First-principles data

Within r2SCAN, a Zn atom (with a share of the trapped electrons; neighbours O at 1.96, 2.01 and 2.16 Å; nearest metal Ga at 2.61 Å; 1.9 Å from the defect) at an O vacancy holding one H (charge -1; as H on metal; the missing O was bonded to 1 Ga and 3 Zn; nearest metals Ga at 1.7 Å, Zn at 1.9 Å, Zn at 2.1 Å, Zn at 2.3 Å and Ga at 3.5 Å) in amorphous Ga-Zn oxide (Ga:Zn = 1:2) (remark: a learned potential made the glass; metals trap two of the electrons, and in HSE06 such forms are almost never as stable as charge +1) is found to have a number of s electrons gained within the atom's sphere on introducing the defect of 0.05. The recoil ejection of HfF from the surface of surface of amorphous HfO2, initially bare, where 7.5 O per nm² are each replaced by 2 F (Hf at z_top − 2.21 Å (z_top = highest atom), HfF kicked as one unit along the outward normal, bonded to the surface via 1 Hf-O and 5 Hf-F, A = 1.19 nm², T = 0 K) was studied in RPBE on r²SCAN geometries (remark: not checked against measurements; a learned potential made the glass), where its energy to remove a neutral HfF fragment to infinity without any relaxation equals 19.02 eV. Ge on Y's site next to a vacancy of O in cubic Y2O3 (space group Ia-3) (charge -2, spin 1/2, on the Y site with 6 O at a mean 2.28 Å, about C1 symmetry) was studied in PBEsol on HSE06 geometries, where its summed spin population Σρ(Ge) equals 0.58 electrons, its summed spin population Σρ(O) equals 0.26 electrons and its summed spin population Σρ(Y) equals 0.17 electrons. the cleavage of the Si-H bond of SiH2(GeH3)-H (a cluster model of SiGe) by F⁻ with NH4⁺ in aqueous solution (microsolvated by 3 additional H2O, c(preassociated etchant) = 1 mol/L, associative path) was studied in B3LYP-D4/C-PCM (remark: this method missed its lab check), where its Gibbs energy change at 25 °C on going from the structure at the foot of the ωB97M-V barrier to the one at its top equals 110.3 kJ/mol. Within PBEsol ΔSCF on r²SCAN+rVV10 geometries, a Br atom (bonded to Ta; Br-Ta 2.40 Å) of intact adsorbed TaBr5 on SiO2(101) (α-cristobalite, single SiOH: 4.9 nm⁻²) (adsorbed at an areal density of 0.61/nm²) (remark: its lab check passed, but had no case like this) is found to have a Br 3d5/2 BE (vs. E_vac of the adsorbate-free surface, one-point calibration to experiment) of 75.20 eV. Within harmonic transition-state theory on RPBE//rev-vdW-DF2, the reaction AlH3Cl* + Cu* → AlH2Cl* + CuH* on Al/Cu-terminated θ-CuAl2(101) (remark: the saddle is only one stage's, and another may be higher; DFT didn't follow the whole path) is found to have a common logarithm of the rate constant of the forward reaction in s⁻¹ per site, at 200 °C and unit coverages of 11.1, a common logarithm of the rate constant of the forward reaction in s⁻¹ per site, at 300 °C and unit coverages of 11.4, a common logarithm of the rate constant of the forward reaction in s⁻¹ per site, at 400 °C and unit coverages of 11.6 and a log₁₀(k_−1/s⁻¹), reverse step, per site with θ = 1 for each reacting adsorbate, T = 300 °C of 8.5. An O atom (bonded to 2 In and 1 Ga; 3.58 Å from the defect) at an O vacancy (charge +2; the missing O was bonded to 2 In and 1 Ga; nearest metals Ga at 2.1 Å, In at 2.3 Å, In at 2.4 Å, In at 3.4 Å and In at 3.6 Å) in In-Ga-O in the amorphous phase (In:Ga at. ratio 2:1) was studied in HSE06 on r²SCAN geometries (remark: such values missed their lab check; a learned potential made the glass), where its ¹⁷O QCC (C_Q) equals 5.19 MHz. The (Sn_Zn + Ag_Zn) complex in ZnO (charge +2, spin 1/2, about C1 symmetry, nucleus: Zn with 4 O at 1.96 to 1.98 Å, 3.47 Å from the atom with the most spin) was studied in r²SCAN on HSE06 geometries, where its Voronoi atomic spin population ρ equals 0.008 electrons. Within rev-vdW-DF2, the band of the bend of OH bonded to two Zn (mixed with the bend of OH bonded to Ga; the higher in wavenumber of 2 such; one mode per cell) at the reacting site before the step O-SiH3* + H2O → O-SiH2(OH)* + H2 (earlier: SiH3(NiPr2) binds at O-H and loses NiPr2 as HNiPr2) on a-InGaZnO4 with 6.9 surface OH sites per nm² (supercell cross-section 1.2 nm²) (remark: such values missed their lab check in r2SCAN+rVV10; one small patch, and a learned potential made the glass) is found to have a harm. freq. of 889 cm^-1. Mg on In's site next to Ti on In's site in bixbyite In2O3 (space group Ia-3) (charge +1, spin 1/2, on the In site with 6 O at a mean 2.18 Å and the In site with 6 O at a mean 2.19 Å, about C1 symmetry, nucleus: In with 6 O at 2.12 to 2.36 Å, 2.36 Å from the atom with the most spin) was studied in PBEsol on HSE06 geometries (remark: a lower, rearranged state exists), where its CQ(¹¹⁵In) equals 230 MHz and its Voronoi atomic spin population ρ equals -0.003 electrons. Within HSE06 on r²SCAN geometries, Be on Si's site at the Frank partial of interstitial type in Si (space group Fd-3m) (Burgers vector 1/3⟨111⟩, line along ⟨110⟩, fault plane (111), core structure: 5/7 ring, with every atom fourfold, one defect per 15.4 Å of line) (remark: the same calculation in r2SCAN missed its lab check) is found to have an Eb to the dislocation (Eb > 0 attractive), EF − E_VBM = 0.19 eV of 1.86 eV and an Eb to the dislocation (Eb > 0 attractive), EF − E_VBM = 0.8 eV of 0.85 eV. Within RPBE on r²SCAN geometries, Ta in solid solution in Nb4N3 (space group I4/mmm) (element-rich limits at μi = μi(pure element) or where a vacancy formation energy reaches zero, other compounds neglected) (remark: the same calculation in r2SCAN missed its lab check) is found to have an equilibrium activation energy for diffusion by the Nb vacancy mechanism, relative to its most stable site (Nb-rich limit) of 4.61 eV and an activation energy for Nb-vacancy-mediated diffusion at equilibrium under N-rich conditions, referenced to the most stable site of 3.24 eV. The band of the rock of SiH3 bonded to Si (mixed with the motion of the slab's own bonds; 2 modes per cell) at the reacting site after the step SiH4(g) → SiH3* + H* (at the two atoms of one dimer (bare Si and bare Si)) on Si0.5Ge0.5(001)-2×1 (clean) (supercell cross-section 2.5 nm²) was studied in r²SCAN+rVV10 (remark: not checked against measurements; the product may have lower forms), where its IIR per cell (E ⊥ surface) equals 1.2 km/mol. Within ωB97M-V//ωB97X-D3(BJ), gaseous Ir(CH3S)F5 (remark: spin-contaminated; a ground state's spin is unsure) is found to have a multiplicity of the most stable spin state of 2. A C atom (bonded to H and 2 C, and to Ru of the surface; one of 4 alike) of intact adsorbed HfCp2Cl2 on bare Ru(0001) (coverage 0.99 per nm²) was studied in RPBE ΔSCF on r²SCAN+rVV10 geometries (remark: its lab check passed, but had no case like this; partly dissociated, with a bond stretched by over 18%), where its C 1s binding energy (referenced to the Fermi level, calibrated to one measured line) equals 284.19 eV. the Ni(CH2CHCH2)(CH2CCH2)–H bond-breaking step Ni(CH2CHCH2)2* → Ni(CH2CHCH2)(CH2CCH2)* + H* on Ni-terminated δ-Ni2Si(100) (b < a < c) with 13.4 Si nm⁻² preadsorbed (cell cross-section 1.05 nm^2) was studied in optB88-vdW//rev-vdW-DF2 (remark: the same calculation in rev-vdW-DF2 missed its lab check on clean surfaces' barriers; the barrier may be far too high, as the path may not begin at the reactant's lowest pose; the surface itself rearranges; DFT didn't follow the whole path), where its Ea,app (from the gas-phase reactant) equals -1.36 eV.